Relaxed structures from a DFT study of I on P's site in InAlP2 (P-4m2)

They can include metastable forms and reference structures, such as a clean host or a free molecule. Learned potentials proposed many of the starting structures, and made any amorphous part.

A periodic cell (Al12IIn12P23, charge +2), relaxed in DD-RSH-CAM:
48
Lattice="-4.0164 -8.0328 -5.6938 4.0164 -8.0328 5.6938 -8.0328 4.0164 5.6938" pbc="T T T"
Al -6.356 -6.029 -2.629
P -2.088 -12.036 -1.609
P -6.026 -8.058 -1.522
P -1.994 -8.058 -1.512
P -6.031 -3.995 -1.522
P -1.992 -3.989 -1.518
In -4.043 -12.013 0.008
In -4.015 -8.003 0.027
In -4.009 -4.039 0.021
In -8.028 -4.027 0.053
I 0 -14.057 1.529
P -4.038 -10.023 1.55
P -7.956 -1.991 1.543
P -4.007 -2.027 1.548
P -0.025 -10.053 1.571
P -8.011 -6.038 1.565
P -3.996 -6.018 1.567
P 0.001 -6.027 1.576
P -0.003 -1.993 1.569
Al -6.045 -10.042 2.819
Al -2.055 -10.04 2.844
Al -10.025 -6 2.812
Al -5.991 -6.001 2.839
Al -2.03 -2.014 2.845
Al -2.002 -6.022 2.865
Al -5.976 -2.008 2.872
Al -9.705 -2.008 3.077
P -5.947 -12.058 4.099
P 1.928 -8.052 4.08
P -5.95 -8.032 4.1
P -2.006 -8.041 4.13
P -6.023 -4.014 4.149
P -2.004 -4.011 4.134
P -6.023 0.003 4.152
In -8.038 -7.687 5.398
In -0.022 -8.077 5.697
In -3.986 -8.003 5.705
In -7.998 -4.003 5.733
In -4.008 -4.017 5.678
In -8.001 -0.014 5.735
In -4.03 -0.014 5.718
P -4.018 -6.01 7.242
P -0.051 -6.032 7.192
P -4.02 -2.024 7.235
Al -6.023 -6.052 8.495
Al -2.016 -6.051 8.52
Al -6.008 -2.011 8.512
In -4.023 -4.359 11.091

A periodic cell (Al12IIn12P23), relaxed in DD-RSH-CAM with forces of up to 0.11 eV/Å left:
48
Lattice="-4.0164 -8.0328 -5.6938 4.0164 -8.0328 5.6938 -8.0328 4.0164 5.6938" pbc="T T T"
Al -6.282 -6.026 -2.696
P -2.074 -12.041 -1.585
P -6.026 -8.046 -1.533
P -1.964 -8.049 -1.527
P -6.016 -4.004 -1.53
P -1.981 -4.011 -1.53
In -3.995 -7.99 -0.012
In -3.987 -4.06 -0.003
In -8.025 -3.988 0.037
In 0.032 -3.96 0.049
In 0.037 -8.051 0.06
I 0.004 -14.262 1.393
P -4.026 -10.009 1.506
P -8.03 -6.023 1.546
P -0.013 -6.017 1.534
P -3.986 -2.038 1.527
P 0.006 -10.077 1.607
P -4.003 -6.024 1.568
P -7.953 -1.973 1.56
P 0.006 -1.941 1.648
Al -6.014 -10.01 2.81
Al -2.051 -10.047 2.832
Al -10.037 -6.008 2.836
Al -6.017 -5.994 2.828
Al 1.983 -6.006 2.815
Al -1.993 -6.038 2.857
Al -5.951 -2.014 2.866
Al -2.003 -2.025 2.851
Al -9.79 -2.009 3.011
P -5.913 -11.951 4.109
P -2.017 -8.052 4.132
P -5.991 -8.007 4.089
P 1.896 -7.959 4.098
P -6.027 -4.019 4.143
P -2.015 -4.031 4.144
P -6.012 -0.024 4.15
In -8.034 3.035 4.964
In -8.047 -7.758 5.478
In -4.016 -8.004 5.683
In -0.019 -8.04 5.709
In -4.019 -4.026 5.692
In -0.026 -4.022 5.715
In -4.027 -0.021 5.714
P -4.027 -6.025 7.227
P -4.024 -2.02 7.248
P -0.087 -6.04 7.252
Al -5.971 -6 8.58
Al -2.089 -5.997 8.619

A periodic cell (Al12IIn12P23, charge -1, net moment 1 μB), relaxed in DD-RSH-CAM:
48
Lattice="-4.0164 -8.0328 -5.6938 4.0164 -8.0328 5.6938 -8.0328 4.0164 5.6938" pbc="T T T"
I -3.896 -5.994 -3.224
Al -2.078 -9.92 -2.913
Al -6.422 -6.02 -2.522
P -2.122 -12.011 -1.782
P -6.107 -8.083 -1.432
P -1.871 -8.106 -1.405
P -6.13 -3.946 -1.437
P -1.897 -3.887 -1.381
In -3.988 -8.008 -0.013
In -4.019 -3.995 0.012
In 0.1 -8.271 0.144
In -8.157 -3.981 0.07
In 0.081 -3.764 0.161
P -0.002 -10.48 1.405
P -0.041 -6.024 1.395
P -0.003 -1.565 1.434
P -3.977 -10.058 1.483
P -4.008 -6.008 1.538
P -8.061 -6.011 1.572
P -4.004 -1.997 1.581
P -7.985 -1.947 1.558
Al 1.89 -6.056 2.745
Al -5.976 -10.068 2.766
Al -1.958 -10.117 2.762
Al -6.016 -6.008 2.82
Al -1.973 -6.03 2.789
Al -1.95 -1.936 2.791
Al -6.023 -1.998 2.886
Al -9.341 -1.968 3.459
P 1.864 -8.118 3.926
P -6.006 -12.069 4.042
P -5.984 -8.051 4.023
P -1.991 -8.076 4.052
P -6.03 -4.031 4.143
P -1.981 -3.995 4.06
P -6.052 0.024 4.158
In -8.147 -11.53 5.323
In -8.118 -8.559 5.319
In 0.007 -8.099 5.638
In -4.01 -8.021 5.613
In -3.981 -4.024 5.635
In 0.031 -4.01 5.614
In -4.097 -0.031 5.779
P -4.016 -6.038 7.192
P -0.017 -6.045 7.161
P -4.048 -2.07 7.259
Al -6.076 -6.149 8.422
Al -2.011 -6.052 8.492

A periodic cell (Al12IIn12P23, charge -2), relaxed in DD-RSH-CAM with forces of up to 0.10 eV/Å left:
48
Lattice="-4.0164 -8.0328 -5.6938 4.0164 -8.0328 5.6938 -8.0328 4.0164 5.6938" pbc="T T T"
I -3.838 -6.002 -3.151
Al -2.074 -9.888 -2.888
Al -6.35 -6.023 -2.578
P -2.121 -12.012 -1.804
P -6.123 -8.072 -1.422
P -1.853 -8.093 -1.391
P -6.141 -3.962 -1.434
P -1.884 -3.889 -1.36
In -3.981 -8.023 -0.034
In -4.016 -3.978 0.007
In -8.179 -3.954 0.059
In 0.106 -8.339 0.174
In 0.09 -3.679 0.198
P -0.039 -6.014 1.321
P -0.002 -10.541 1.436
P -3.991 -10.067 1.483
P -4.017 -6.015 1.518
P -8.047 -1.932 1.54
P -0.011 -1.494 1.469
P -8.079 -5.995 1.56
P -4.039 -1.995 1.61
Al 1.864 -6.058 2.711
Al -1.959 -6.032 2.738
Al -6.005 -10.072 2.75
Al -1.972 -10.146 2.767
Al -6.026 -6.018 2.804
Al -1.971 -1.91 2.795
Al -6.111 -1.999 2.894
Al -8.947 -1.959 3.744
P 1.85 -8.118 3.912
P -6.045 -12.064 4.036
P -6.019 -8.06 4.011
P -1.984 -8.079 4.014
P -1.971 -3.997 4.031
P -6.046 -4.052 4.129
P -6.076 0.04 4.14
In -8.178 -11.513 5.348
In -8.14 -8.576 5.35
In -0.005 -8.116 5.636
In -4.016 -8.042 5.579
In -3.987 -4.042 5.6
In 0.034 -4.013 5.598
In -4.126 -0.011 5.763
P -0.012 -6.048 7.149
P -4.019 -6.051 7.167
P -4.069 -2.076 7.22
Al -6.062 -6.177 8.441
Al -2.012 -6.046 8.478
